DFT results

binary-encounter-Bethe (BEB) theory on Hartree-Fock orbitals with an ωB97M-V threshold predicts that gaseous BHMe2 (name: dimethylborane) (remark: not checked against measurements) has a peak total electron-impact ionisation cross-section of 8.23 Å² and an electron impact energy at maximum σ_ion of 72 eV.

binary-encounter-Bethe (BEB) theory on Hartree-Fock orbitals with an ωB97M-V threshold gives gaseous Ir(PH3) (name: (phosphine)iridium) (remark: not checked against measurements; Hartree-Fock's electronic state may differ from DFT's) a peak total electron-impact ionisation cross-section of 12.1 Å² and an electron impact energy at maximum σ_ion of 62 eV.

binary-encounter-Bethe (BEB) theory on Hartree-Fock orbitals with an ωB97M-V threshold predicts that gaseous Sn(OMe) (name: methoxotin) (remark: not checked against measurements) has a peak total electron-impact ionisation cross-section of 8.79 Å² and an electron impact energy at maximum σ_ion of 64 eV.

binary-encounter-Bethe (BEB) theory on Hartree-Fock orbitals with an ωB97M-V threshold predicts that gaseous ReO2Br (name: bromodioxorhenium) (remark: not checked against measurements; Hartree-Fock's electronic state may differ from DFT's) has a peak total electron-impact ionisation cross-section of 9.95 Å² and an electron impact energy at maximum σ_ion of 82 eV.

binary-encounter-Bethe (BEB) theory on Hartree-Fock orbitals with an ωB97M-V threshold predicts that gaseous AlMe(NHMe) (name: methyl(methylamido)aluminium) (remark: not checked against measurements) has a peak total electron-impact ionisation cross-section of 11.6 Å² and an electron impact energy at maximum σ_ion of 67 eV.

binary-encounter-Bethe (BEB) theory on Hartree-Fock orbitals with an ωB97M-V threshold gives gaseous V(NEtMe)4 (name: tetrakis(ethylmethylamido)vanadium) (remark: not checked against measurements; Hartree-Fock's electronic state may differ from DFT's) a peak total electron-impact ionisation cross-section of 44.6 Å² and an electron impact energy at maximum σ_ion of 77 eV.

binary-encounter-Bethe (BEB) theory on Hartree-Fock orbitals with an ωB97M-V threshold gives gaseous Sr(O2CH) (name: (formato)strontium) (remark: not checked against measurements) a peak total electron-impact ionisation cross-section of 8.85 Å² and an electron impact energy at maximum σ_ion of 58 eV.

binary-encounter-Bethe (BEB) theory on Hartree-Fock orbitals with an ωB97M-V threshold predicts that gaseous Ir(CO)(N2) (name: carbonyl(dinitrogen)iridium) (remark: not checked against measurements; Hartree-Fock's electronic state may differ from DFT's) has a peak total electron-impact ionisation cross-section of 11.4 Å² and an electron impact energy at maximum σ_ion of 82 eV.

binary-encounter-Bethe (BEB) theory on Hartree-Fock orbitals with an ωB97M-V threshold predicts that gaseous AsH2Ph (name: phenylarsine) (remark: not checked against measurements) has a peak total electron-impact ionisation cross-section of 17.1 Å² and an electron impact energy at maximum σ_ion of 69 eV.

binary-encounter-Bethe (BEB) theory on Hartree-Fock orbitals with an ωB97M-V threshold gives gaseous CuCl(C2Me2) (name: (2-butyne)chlorocopper) (remark: not checked against measurements; its ionization threshold is unsure; Hartree-Fock's electronic state may differ from DFT's) a peak total electron-impact ionisation cross-section of 14.9 Å² and an electron impact energy at maximum σ_ion of 84 eV.

binary-encounter-Bethe (BEB) theory on Hartree-Fock orbitals with an ωB97M-V threshold gives gaseous CH2I2 (name: diiodomethane) (remark: not checked against measurements) a peak total electron-impact ionisation cross-section of 13.0 Å² and an electron impact energy at maximum σ_ion of 57 eV.

binary-encounter-Bethe (BEB) theory on Hartree-Fock orbitals with an ωB97M-V threshold gives gaseous MoBr5 (name: molybdenum pentabromide) (remark: not checked against measurements; its ionization threshold is unsure; Hartree-Fock's electronic state may differ from DFT's) a peak total electron-impact ionisation cross-section of 22.7 Å² and an electron impact energy at maximum σ_ion of 65 eV.